Computed values

Pd1 S1 Sn1 [Pca2$_{1}$, No. 29] / GGA-PBEsol / bulk modulus 113 GPa
MnFePd2 [I4/mmm] / PBEsol+DMFT (remark: not the ground state) / theoretical band gap 0.0 eV
Ca2 Ge1 O6 Sn1 [I4/m, No. 87], cell parameters taken from Ca$_{2}$TiGeO$_{6}$ / G0W0+BSE / reflectance at 589 nm 10.36 % / refractive index at 589 nm 1.949
Cd4 Pb1 Se5 [Imm2, No. 44], -4.5% uniaxial strain parallel to [001] / HSE06 / lattice constant a 4.440 Å / lattice constant b 23.18 Å / lattice constant c 5.959 Å / density 5.695 g/cm³ / mean distance to the nearest neighbour 2.683 Å / shortest distance from Se to its first shell of neighbours 2.649 Å
C$_{2}$H$_{9}$N$_{11}$O$_{8}$ [C2/c, No. 15], external pressure of 1 GPa / r2SCAN+rVV10 (remark: doubtful) / electron effective mass 5.32 m_e
Sc1 Ta1 Zn4 [P6$_{3}$mc, No. 186] / HSE06 / density of states within about 0.4 eV of the Fermi level 0.812 states/eV per atom
B2 Bi5 Ga2 In1 [R3m, No. 160], +2.4% (0001) biaxial strain / vdW-DF / density of states within about 0.2 eV of the Fermi level 0.189 states/eV per atom
MgTiNi4 [F-43m] / EAM (force field) / shear modulus (Hill average) 52.62 GPa / Young's modulus (Hill average) 138.6 GPa / elastic constant C11 181.1 GPa / elastic constant C12 99.03 GPa / elastic constant C44 62.17 GPa / Poisson's ratio (Hill average) 0.317
Ge3 Ni1 Pd3 Ti2 [Amm2, No. 38], +3% (001) biaxial strain / r²SCAN / density of states within about 0.2 eV of the Fermi level 0.890 states/eV per atom / energy relative to the unstrained cell 17.76 meV/atom / mean in-plane stress, positive in tension 6.047 GPa
C$_{8}$H$_{16}$N$_{2}$O$_{8}$S$_{2}$ [P-1, No. 2], external pressure of 6 GPa / r2SCAN+D3(BJ) / lowest optical phonon at the zone centre (negative if imaginary) 62.25 cm⁻¹
Pb2 S4 Sn1 Zn1 [R-3m, No. 166] / HSE06 / density 6.476 g/cm³ / mean distance to the nearest neighbour 2.814 Å / lattice constant a 4.021 Å / lattice constant c 39.93 Å / mean distance from the Zn site to its 6 nearest neighbours 2.662 Å
Ta3Ti2W3 [Immm], -0.8% uniaxial strain along [001] / HSE06 / theoretical band gap 0.0 eV